Calculations on I bound to the Si vacancy in TiSi₂ (space group #63) (most favorable of the nonequivalent Si sites, I surrounded by 4 Ti and 8 Si, counting the cost of creating the vacancy, I supplied by HI with H₂ evolution, Si chemical potential from its elemental phase) with RPBE on rescaled r2SCAN geometries (remark: not checked against measurements) yield a heat of solution without zero-point correction of 4.36 eV and an E_sol incl. r2SCAN ZPE of 4.38 eV.

With r²SCAN, we obtain for a Zn atom (bonded to 4 O; 3.82 Å from the defect) at interstitial H (charge +1; as a hydroxyl; nearest metals Zn at 2.4 Å, Zn at 2.5 Å, In at 2.6 Å, In at 2.9 Å and Zn at 2.9 Å) in a-InZnO (In:Zn = 1:3) (remark: not checked against measurements; a learned potential made the glass; includes a lasting rearrangement of the glass; without the cell's charged background, about 0.2 eV higher per unit of positive charge; with the core hole its sign may differ) an initial-state Zn 1s core-level binding energy shift relative to the Zn average in the defect-free film of -0.12 eV and a Zn 1s binding energy shift in the initial-state approximation, relative to the same atom without the defect of 0.20 eV.

Calculations on an As vacancy near the interface of pseudomorphic Al0.25Ga0.75As on GaAs(001) (2.1 Å into the Al0.25Ga0.75As from interface 1, at a site bonded to 1 Al + 3 Ga) with r²SCAN (remark: one site in one model; not converged with the cell's size; the same calculation in HSE06 missed its lab check) yield an E_t − E_v (+1/-1), GaAs of 0.41 eV and an E_t − E_v (-1/-3), GaAs of 0.84 eV.

With RPBE on r2SCAN geometries, we obtain for V migration by the vacancy mechanism in RhAl (space group Pm-3m) (on Rh's site, paired with a vacancy of Rh) (remark: not checked against measurements) a solute–vacancy binding energy (positive = attractive) of 0.07 eV.

With HSE, we obtain for Br on O's site in monoclinic HfO2 (space group P21/c) (charge 0, spin 1/2, on the O site with 3 Hf at a mean 2.08 Å, about C1 symmetry, nucleus: Hf with 7 O at 2.04 to 2.23 Å, 3.24 Å from the atom with the most spin) an integrated spin magnetization in the atom's Voronoi volume of 0.034 electrons and a d-orbital spin population in the atom's PAW sphere of 0.033 electrons.

Calculations on an O atom (bonded to 2 Ga and 1 Zn; 3.56 Å from the defect) at interstitial H (charge -1; as a hydroxyl; nearest metals Zn at 2.4 Å, Zn at 2.4 Å, Zn at 2.5 Å, Zn at 2.6 Å and Ga at 2.7 Å) in a-GaZnO (Ga:Zn = 1:1) with LAK on r2SCAN geometries (remark: such values missed their lab check; a learned potential made the glass; metals trap two of the electrons; includes a lasting rearrangement of the glass) yield a NQCC C_Q for ¹⁷O of 5.06 MHz.

Calculations on the reaction SiH2Cl* → SiH2* + Cl* (decomposition of an adsorbed fragment; the group's Cl moves to a surface Si atom that is three or more bonds from its site, and its Si atom bonds to a surface Si atom that is two bonds from its site) at the two atoms of one dimer (Si-SiH2Cl and Si-Cl) on otherwise adsorbate-free Si(001)-2×1 at +1.5% in-plane strain (cell cross-section 2.44 nm² parallel to the surface) with rev-vdW-DF2//r2SCAN+rVV10 (remark: not checked against measurements; a state with two lone dangling bonds may have a lower, spin-polarized form; the reference surface relaxed to a lower form) yield an energy of reaction of -0.30 eV.

Calculations on a free-standing 3.16 nm thick (010) film of HfSi2 (space group Cmcm) (21 atomic layers, both faces Si-terminated and cut 2.10 Å above the next Hf layer, 300 K, current along [001], by projection on atomic spheres) with r²SCAN yield a ballistic conductance projected onto layer 7 from the top (Hf), normalised to the total of 6.1 %, a ballistic conductance projected onto layer 8 from the top (Si), normalised to the total of 1.3 %, a ballistic conductance projected onto layer 9 from the top (Si), normalised to the total of 1.3 %, a ballistic conductance projected onto layer 10 from the top (Hf), normalised to the total of 6.3 % and a ballistic conductance projected onto layer 11 from the top (Si), normalised to the total of 3.1 %.

With binary-encounter-Bethe (BEB) theory on G0W0 levels//ωB97X-D3(BJ), we obtain for gaseous PtMe3 (name: trimethylplatinum) (remark: not checked against measurements) a total electron ionization cross section at 8 eV of 0.0544 Å², a total electron ionization cross section at 10 eV of 0.495 Å², a total electron ionization cross section at 12 eV of 1.51 Å², a total electron ionization cross section at 15 eV of 3.68 Å², a total electron ionization cross section at 20 eV of 7.86 Å² and a total electron ionization cross section at 30 eV of 13.3 Å².

Calculations on an O atom (bonded to 4 Zn; 3.68 Å from the defect) at an O vacancy (charge +2; the missing O was bonded to 1 Ga and 3 Zn; nearest metals Zn at 2.1 Å, Ga at 2.3 Å, Zn at 2.5 Å, Zn at 2.7 Å and Zn at 2.9 Å) in a-GaZnO (Ga:Zn = 1:2) with r²SCAN (remark: not checked against measurements; a learned potential made the glass; includes a lasting rearrangement of the glass; without the cell's charged background, about 0.2 eV higher per unit of positive charge; with the core hole its sign may differ) yield an initial-state O 1s core-level binding energy shift relative to the O average in the defect-free film of 0.48 eV and an O 1s binding energy shift in the initial-state approximation, relative to the same atom without the defect of 0.30 eV.

With ωB97M-V/C-PCM//B3LYP-D4, we obtain for the aqueous cleavage of the Si-Si bond of SiH2-SiH2 in the ring SiH2(SiH2)4 (a cluster model of amorphous silicon) by water (3 further explicit waters, in pure water, direct path with no adduct) (remark: this method missed its lab check) a largest free energy barrier at 25 °C measured from the reactants or any preceding minimum of 128.0 kJ mol⁻¹ and a log10 of the pseudo-first-order Eyring rate constant per bond in s⁻¹ at 25 °C in pure water of -9.6.

Calculations on Ba substituting for Te (Ba(Te)) in alpha-TeO₂ with r2SCAN with HSE06 band edges (remark: such peaks were too low in GaN) yield a luminescence peak if a centre of charge 0 captures an electron radiatively of 1.16 eV.